Calculated properties

1. gas-phase reaction Zr(OH)2 → Zr(OH) + OH: PBE0-D3(BJ) (remark: not checked against measurements; a ground state's spin is unsure) bond dissociation enthalpy at 298 K 531.2 kJ/mol, reaction entropy at 298 K and 1 bar 139 J/(mol K)
2. the gas-phase reaction ZnCl2(SMe2) → ZnCl2 + Me2S: CCSD(T)//PBE0-D3(BJ) (remark: not checked against measurements) bond dissociation enthalpy at 298 K 73.9 kJ/mol
3. the gas-phase reaction AuMe3(PMe3) → AuMe3 + PMe3: ωB97M(2)//PBE0-D3(BJ) (remark: this method missed its lab check) bond dissociation enthalpy at 298 K 183.5 kJ/mol
4. the gas-phase reaction CoCl2 → CoCl + Cl: r2SCAN-D4//PBE0-D3(BJ) bond dissociation enthalpy at 298 K 425.8 kJ/mol
5. gas-phase reaction Zr(OMe)3(OSiMe3) → Zr(OMe)3 + OSiMe3: ωB97M(2)//PBE0-D3(BJ) (remark: not checked against measurements) bond dissociation enthalpy at 298 K 549.9 kJ/mol
6. gas-phase reaction Sn(NEt2)4 → Sn(NEt2)3 + NEt2: PBE0-D3(BJ) (remark: not checked against measurements) bond dissociation enthalpy at 298 K 217.6 kJ/mol, reaction entropy at 298 K and 1 bar 235 J/(mol K)
7. the gas-phase reaction Mo(CF3)F5 → MoF5 + CF3: ωB97M(2)//PBE0-D3(BJ) bond dissociation enthalpy at 298 K 91.0 kJ/mol
8. the gas-phase reaction GeCl3(acac) → GeCl2(acac) + Cl, acac: acetylacetonato: r2SCAN-D4//PBE0-D3(BJ) bond dissociation enthalpy at 298 K 327.3 kJ/mol
9. gas-phase reaction CBr3 → CBr2 + Br: PBE0-D3(BJ) bond dissociation enthalpy at 298 K 244.9 kJ/mol, reaction entropy at 298 K and 1 bar 127 J/(mol K)
10. gas-phase reaction W(O)Et4 → W(O)Et3 + Et: PBE0-D3(BJ) bond dissociation enthalpy at 298 K 170.0 kJ/mol, reaction entropy at 298 K and 1 bar 231 J/(mol K)
11. gas-phase reaction Fe(tfac)2 → Fe(tfac) + tfac, tfac: trifluoroacetylacetonato: PBE0-D3(BJ) (remark: not checked against measurements; a ground state's spin is unsure) bond dissociation enthalpy at 298 K 500.1 kJ/mol, reaction entropy at 298 K and 1 bar 210 J/(mol K)
12. gas-phase reaction Cr(acnac)3 → Cr(acnac)2 + acnac, acnac: 4-methylamino-3-penten-2-onato: r2SCAN-D4//PBE0-D3(BJ) (remark: not checked against measurements) bond dissociation enthalpy at 298 K 328.9 kJ/mol
13. gas-phase reaction ZnHF → ZnF + H: ωB97M(2)//PBE0-D3(BJ) bond dissociation enthalpy at 298 K 340.9 kJ/mol
14. gas-phase reaction BMe2I → BMeI + Me: ωB97M-V//PBE0-D3(BJ) (remark: not checked against measurements) bond dissociation enthalpy at 298 K 443.4 kJ/mol, Gibbs energy of reaction at 298 K and 1 bar 394 kJ/mol, Gibbs energy of reaction at 500 K and 1 bar 360 kJ/mol, Gibbs energy of reaction at 700 K and 1 bar 326 kJ/mol
15. gas-phase reaction HfCl(OH)3 → Hf(OH)3 + Cl: CCSD(T)//PBE0-D3(BJ) (remark: not checked against measurements) bond dissociation enthalpy at 298 K 512.6 kJ/mol
16. gas-phase reaction MoO2(acac)2 → MoO(acac)2 + O, acac: acetylacetonato: PBE0-D3(BJ) (remark: not checked against measurements; a ground state's spin is unsure) bond dissociation enthalpy at 298 K 511.2 kJ/mol, reaction entropy at 298 K and 1 bar 141 J/(mol K)
17. gas-phase reaction Cr(CO)3 → Cr(CO)2 + CO: ωB97M-V//PBE0-D3(BJ) (remark: this method missed its lab check; a ground state's spin is unsure) bond dissociation enthalpy at 298 K 114.6 kJ/mol, Gibbs energy of reaction at 298 K and 1 bar 76 kJ/mol, Gibbs energy of reaction at 500 K and 1 bar 50 kJ/mol, Gibbs energy of reaction at 700 K and 1 bar 23 kJ/mol
18. the gas-phase reaction SiH3(OAc) → SiH3 + OAc: ωB97M(2)//PBE0-D3(BJ) (remark: not checked against measurements) bond dissociation enthalpy at 298 K 479.5 kJ/mol
19. gas-phase reaction GaH3(thf) → GaH3 + THF, thf: tetrahydrofuran: ωB97M(2)//PBE0-D3(BJ) (remark: this method missed its lab check) bond dissociation enthalpy at 298 K 71.9 kJ/mol
20. gas-phase reaction TaCl4(NMe2) → TaCl3(NMe2) + Cl: ωB97M-V//PBE0-D3(BJ) bond dissociation enthalpy at 298 K 359.4 kJ/mol, Gibbs energy of reaction at 298 K and 1 bar 318 kJ/mol, Gibbs energy of reaction at 500 K and 1 bar 290 kJ/mol, Gibbs energy of reaction at 700 K and 1 bar 263 kJ/mol
21. gas-phase reaction GeF → Ge + F: ωB97M-V//PBE0-D3(BJ) bond dissociation enthalpy at 298 K 506.7 kJ/mol, Gibbs energy of reaction at 298 K and 1 bar 479 kJ/mol, Gibbs energy of reaction at 500 K and 1 bar 460 kJ/mol, Gibbs energy of reaction at 700 K and 1 bar 439 kJ/mol
22. gas-phase reaction AsMe2(NH2) → AsMe2 + NH2: CCSD(T)//PBE0-D3(BJ) (remark: not checked against measurements) bond dissociation enthalpy at 298 K 286.4 kJ/mol
23. gas-phase reaction Cu(hfac)(vtms) → Cu(vtms) + hfac, hfac: hexafluoroacetylacetonato, vtms: vinyltrimethylsilane: CCSD(T)//PBE0-D3(BJ) (remark: not checked against measurements) bond dissociation enthalpy at 298 K 522.6 kJ/mol
24. the gas-phase reaction SeMe(NHtBu) → SeMe + NHtBu: ωB97M(2)//PBE0-D3(BJ) (remark: not checked against measurements) bond dissociation enthalpy at 298 K 234.3 kJ/mol